{"formula": "bare Pd(111)", "case": "surface Pd atom (bonded to H and 9 Pd; level with the adsorbate-free surface's top heavy atom; one of 5 alike) beside reacted SiH2Cl2 (split into Cl2Si (on Pd) and 2 × H (on Pd)), coverage 0.95 per nm²", "xc": "r2SCAN on r2SCAN+rVV10 geometries", "remark": "other products may be lower", "Bader charge of Pd (ground state) [e]": 0.01, "Bader charge of Pd (with the core hole, counting its charge) [e]": 0.19, "range of the initial-state Pd 3d5/2 shifts over the like atoms (highest less lowest) [eV]": 0.10}
{"formula": "iridium dioxide (IrO2)", "sg": "P42/mnm", "case": "Pd_O", "xc": "DFT (r2SCAN)", "Bader charge of Pd [e]": 0.27, "magnetic moment of Pd [μB]": 0, "relaxation volume [Å³]": 10.9, "shortest Pd-Ir distance [Å]": 2.28, "shortest Pd-O distance [Å]": 2.30}
{"formula": "palladium in place of an titanium atom in amorphous Ru50Ti50", "case": "site-averaged", "xc": "DFT (r2SCAN)", "remark": "a learned potential made the glass", "Bader charge of Pd [e]": -0.80, "Bader volume of Pd [Å³]": 17.6, "magnetic moment of Pd [μB]": 0, "distance from Pd to its nearest atom [Å]": 2.45}
{"formula": "molybdenum hemicarbide (Mo2C)", "sg": "Pbcn", "case": "Pd diffusing by the vacancy mechanism, on the Mo site, paired with a V_Mo, axes a < c < b", "xc": "DFT (r2SCAN)", "Bader charge of Pd (in the lowest state) [e]": -0.07, "magnetic moment of Pd (in the lowest state) [μB]": 0, "relaxation volume (in the lowest state) [Å³]": -4.3, "shortest Pd-C distance (in the lowest state) [Å]": 2.09}
{"formula": "tantalum disilicide (TaSi2)", "sg": "P6222", "case": "Pd diffusing interstitially", "xc": "DFT (r2SCAN)", "Bader charge of Pd (in the lowest state) [e]": -2.33, "magnetic moment of Pd (in the lowest state) [μB]": 0, "relaxation volume (in the lowest state) [Å³]": 24.5, "shortest Pd-Si distance (in the lowest state) [Å]": 2.20, "shortest Pd-Ta distance (in the lowest state) [Å]": 2.72}
{"formula": "ditantalum carbide (Ta2C)", "sg": "P-3m1", "case": "Pd diffusing interstitially", "xc": "DFT (r2SCAN)", "Bader charge of Pd (in the lowest state) [e]": -1.56, "magnetic moment of Pd (in the lowest state) [μB]": 0, "relaxation volume (in the lowest state) [Å³]": 19.8, "shortest Pd-Ta distance (in the lowest state) [Å]": 2.31}